Simulation summary

bare Rh(111), band of the symmetric Rh-Si stretch of SiH bonded to three Rh (one mode per cell) at the reacting site after the step SiH2Cl* → SiH2* + Cl* (earlier: SiH2Cl2 dissociates at its bond to Cl), 1.0 nm² cell by rev-vdW-DF2 (remark: such values missed their lab check in r2SCAN+rVV10; the product may have lower forms) => harmonic frequency 425 cm-1
OH-terminated amorphous Ta₂O₅ (4.7 OH nm⁻²), C atom (in C6H18N3Ta; bonded to 3 H and N; one of 6 alike) of the adsorbed product of the step O-H* + O-Ta(NMe2)4* → (O)2Ta(NMe2)3* + HNMe2 (earlier: Ta(NMe2)5 binds at O-H and loses NMe2 as HNMe2), areal coverage of 0.79 per square nanometer by HSE06 ΔSCF on r²SCAN+rVV10 geometries (remark: its lab check passed, but had no case like this; one small patch, and a learned potential made the glass; the surface is metastable, as it has a lower form; the product may have lower forms) => C 1s binding energy (referenced to the vacuum level of the adsorbate-free surface, calibrated to one measured line) 290.67 eV
β-phase Si₃N₄ (0001) surface with areal densities of 6.0 NH₂/nm² and 6.0 NH/nm², band of the antisymmetric N-H stretch of weakly hydrogen-bonded NH2 bonded to Si (2 modes per cell) at the reacting site after the step N-H* + SiPh(OMe)3 → N-SiPh(OMe)2* + MeOH, supercell cross-section 1.5 nm² by PBEsol (remark: the product may have lower forms) => average interatomic distance in the bonds that stretch 1.024 Å
an extra Ca atom in amorphous Al3O3N, charge +2, mean over cells by DD-PBE0 on r²SCAN geometries (remark: not checked against measurements; a learned potential made the glass; the glass settles at the lowest site, which raises the barrier) => energy barrier to migrate 10 Å from the most stable site 3.02 eV
gaseous PdOCl, name: chlorooxopalladium by binary-encounter-Bethe (BEB) theory on G0W0 levels//ωB97X-D3(BJ) (remark: not checked against measurements) => Maxwellian electron-impact ionization rate coefficient at T_e = 2 eV 2.1e-16 m³/s, Maxwellian electron-impact ionization rate coefficient at T_e = 3 eV 1.9e-15 m³/s, Maxwellian electron-impact ionization rate coefficient at T_e = 5 eV 1.3e-14 m³/s, Maxwellian electron-impact ionization rate coefficient at T_e = 10 eV 7e-14 m³/s
manganese substituted on a Ti site at the CSL interface between C54-type TiSi₂(001) and bcc Ta(110), area per solute atom 1.18 nm², surface unit cell ratio 6:15, rotation angle 10.7°, Ta strain 1.6% and 0.2%, axis convention a < b < c by PBEsol (remark: not checked against measurements; an idealized interface, with no sites tried inside the Ta) => min E_seg vs. substitutional solute in bulk TiSi₂ (E_seg < 0: segregation favored) -0.68 eV
the reaction RhF6* → RhF5* + F* on Si-terminated MnP-type RhSi(011) (axes b < a < c) precovered with 10.1 F per nm², 1.58 nm² cell by harmonic transition-state theory on optB88-vdW//rev-vdW-DF2 (remark: the same calculation in rev-vdW-DF2 missed its lab check on clean surfaces' barriers; the layer has a lower arrangement that the search missed; the saddle has no imaginary mode on a rigid slab; a structure isn't fully relaxed; the surface itself rearranges; the layer rearranges into a higher form than its reference, and a lower one may exist; may include a further rebuilding of the surface; any barrier to entering the layer is left out; may be too fast, as any rise to the separated fragments isn't counted) => common logarithm of the reaction probability per surface collision from the gas phase at 300 °C, layer blocking not included 0.0
perovskite BaTiO3 with 1 Ga for Ti and 1 Ta for Ti in 8 formula units, lowest arrangement found, stress-free, space group Cm, pseudocubic axes a ≤ b ≤ c by PBEsol (remark: not checked against measurements; the cell is polar, so this may be a frozen ferroelectric's response; includes local shifts around the defects) => ionic contribution to the polarization based on formal charges 15.3 μC/cm²
gas-phase dissociative ionization e⁻ + BMe2(acac) → BMe2 + acac⁺ (rearranged) + 2 e⁻, acac: acetylacetonato by ωB97M-V//ωB97X-D3(BJ) (remark: not checked against measurements) => thermodynamic threshold energy at 0 K 13.95 eV
Ge(100)-(2×1) surface with one OH and one H per dimer (all OH on the same side of the dimer row), etch step (*Ge)2(*GeH)Ge(OH) + H2O(g) → (*Ge)2Ge(OH)2 + *GeH2 (H2O breaking the Ge-Ge dimer bond), the Ge whose 2.51 Å bond is severed, initially bonded to O (1.80 Å) and Ge (2.44, 2.45, 2.51 Å), simulation cell of 1.28 nm² by transition-state theory on HSE06-D3(BJ)//r²SCAN+rVV10 with a ωB97M-V cluster correction (remark: r2SCAN+rVV10 missed its lab check on barriers) => log10(r/s⁻¹) for barrier crossing per vacant site from the gas at 1 Torr and 25 °C -10.7, log10(r/s⁻¹) for barrier crossing per vacant site from the gas at 1 Torr and 250 °C -5.4, log10(r/s⁻¹) for barrier crossing per vacant site from the gas at 1 Torr and 600 °C -2.4, log base 10 of the per-second reaction rate constant of the adsorbed species at 25 °C -10.3, log base 10 of the per-second reaction rate constant of the adsorbed species at 250 °C -1.0, log base 10 of the per-second reaction rate constant of the adsorbed species at 600 °C 3.9
β-gallium oxide (space group C2/m, #12), complex of Zn on the Ga site and Mg on the Ga site, charge -1, spin 1/2, on the Ga site with 4 O at a mean 1.84 Å and the Ga site with 6 O at a mean 2.00 Å, about C1 symmetry, nucleus: O with 3 Ga at 1.86 to 1.99 Å, 2.53 Å from the atom with the most spin by HSE06 => local p-channel spin population (PAW-sphere projection) 0.110 electrons
Hf-substituted wurtzite ZnO (cation-site fraction 4.17%) with compensating cation vacancies (cation-site fraction 4.17%), zero pressure, one Zn₄₄Hf₂O₄₈ SQS by HSE06 on r²SCAN+rVV10 geometries (remark: this method missed its lab check) => calculated bandgap (counting any defect levels) 2.26 eV
baddeleyite (zirconia), Mg on the Zr site, q = 0, point group C1 by RPBE at r²SCAN's lattice => mean separation of the defect's magnesium atom from 4 neighbouring oxygen atoms 2.077 Å, O–O bond length at the defect 1.498 Å
amorphous gallium-zinc oxide (1:5 Ga:Zn), O atom (neighbours Zn at 1.93 Å (which has 4 O), Zn at 1.97 Å (4 O), Zn at 2.02 Å (4 O), Zn at 2.05 Å (4 O)), quenched structure 2, no defects, broadening of 1 eV, energy axis shifted so the ZnO peak matches experiment by r²SCAN with a full core hole (remark: not checked against measurements; a learned potential made the glass) => oxygen K-edge photoabsorption cross section at peak 1 of 2 1.29 Mb, σ_abs at O K-edge peak 2 of 2 0.41 Mb
C (space group Fd-3m), As on C's site next to Be on C's site, charge 0, spin 1/2, about C3v symmetry, nucleus: As with 3 C at 1.80 Å and 1 Be at 1.89 Å, part of the defect and with the most spin by HSE06 (remark: the isotropic part lacks core polarization; in a test radical the isotropic part was over 25% off the all-electron value) => ⁷⁵As A-tensor principal value closest to zero 1461 MHz, ⁷⁵As principal hyperfine coupling constant of intermediate magnitude 1461 MHz, largest-magnitude principal value of the ⁷⁵As hyperfine tensor 1838 MHz
the aqueous cleavage of the Hf-O bond of HfF3-OHf(OH)3 (a cluster model of HfO2) by F⁻, 3 further explicit waters, etchant at 1 mol/L, a path on which the metal first binds the new group by ωB97M-V/SMD//B3LYP-D4 (remark: this method missed its lab check; the change with temperature is unreliable; the metal has fewer neighbors than in many solids, so may react far more easily than its film; the metal may hold too few waters; ωB97M-V's barriers on metals are below measured ones; forms with a further bridge, which can be much lower, were left out) => ΔG‡ at 80 °C (maximum rise in G from the reactants or any prior minimum) 72.0 kJ/mol, base-10 logarithm of the per-bond Eyring rate in s⁻¹ at 80 °C and an etchant concentration of 1 mol L⁻¹ 2.2
bixbyite In2O3 (space group Ia-3), N on O's site next to Zn on In's site, charge +1, spin 1/2, on the In site with 6 O at a mean 2.19 Å, about C1 symmetry, nucleus: In with 5 O at 2.16 to 2.20 Å and 1 N at 2.27 Å, 2.27 Å from the atom with the most spin by PBEsol on HSE06 geometries (remark: the isotropic part lacks core polarization) => ¹¹⁵In isotropic hyperfine constant -108 MHz, ¹¹⁵In dipolar hyperfine coupling T (A∥ = A_iso + 2T) 4.12 MHz
zinc-blende CdS (space group F-43m), interstitial Mn, with the pure elements as reservoirs by rev-vdW-DF2 with HSE06 band edges (remark: a lower state may be missing; not checked against measurements) => E_form (E_F at midgap) 0.20 eV, lowest-formation-energy charge state at midgap 2 e
initially bare tetragonal SrTiO3(001), SrO-ended, after replacing 5.0 O per nm² by 2 Cl each, reaction O(surface) + Cl2(g) → 2 Cl(surface) + 1/2 O2(g), 1.21 nm² cell by HSE06//r²SCAN+rVV10 (remark: not checked against measurements; a rebuilt layer, which a real surface needn't reach) => average reaction energy from zero to this coverage -1.77 eV
the gas-phase protolysis Sn(CH3O)(CH3)3 + CH3OH → Sn(CH3O)2(CH3)2 + CH4 by r²SCAN-D4//ωB97X-D3(BJ) (remark: the same calculation in ωB97M-V missed its lab check on activation energies) => singlet TS enthalpy relative to isolated reactants (T = 298 K) 88.9 kJ/mol
In-Ga-Zn oxide (amorphous, 2:1:1 metal atomic ratio), O atom (bonded to 2 Ga and 1 Zn; 3.43 Å from the defect) at interstitial H (charge +1; as a hydroxyl; nearest metals Ga at 2.4 Å, Ga at 2.6 Å, Ga at 2.8 Å, In at 3.1 Å and Zn at 3.1 Å) by HSE06 on r²SCAN geometries (remark: such values missed their lab check; a learned potential made the glass) => ¹⁷O quadrupolar coupling constant C_Q -4.78 MHz
gaseous GeClI, name: chloroiodogermylene by binary-encounter-Bethe (BEB) theory on G0W0 levels//ωB97X-D3(BJ) (remark: not checked against measurements) => electron energy E_max at peak ionization cross section 56 eV
In-Ga-Zn oxide (amorphous, 1:1:4 metal atomic ratio), O atom (neighbours Ga at 1.85 Å (which has 4 O), Ga at 1.86 Å (3 O), Zn at 1.99 Å (5 O); 2.97 Å from the defect) at an O vacancy holding one H (charge 0; as H on metal; the missing O was bonded to 1 Ga and 2 Zn; nearest metals Zn at 1.7 Å, Ga at 1.8 Å, Zn at 2.1 Å, Zn at 3.1 Å and Zn at 3.2 Å) by LAK on r²SCAN geometries (remark: a learned potential made the glass; it may ionize in a larger cell; this form is never the stable one in HSE06) => s-projected atomic spin population (PAW sphere) 0.006 electrons, l = 1 projected spin population in the atom's PAW augmentation sphere 0.043 electrons
Ni(PF₃)₄* → Ni(PF₃)₃* + PF₃* step on a mixed Ni/Si-terminated NiSi(111) slab carrying 1.9 co-adsorbed PF₃ per nm² beforehand, cell cross-section 1.54 nm^2 by harmonic transition-state theory on RPBE//rev-vdW-DF2 (remark: may be too fast, as any rise to the separated fragments isn't counted) => common logarithm of the reaction probability per surface collision from the gas phase at 300 °C, layer blocking not included -26.8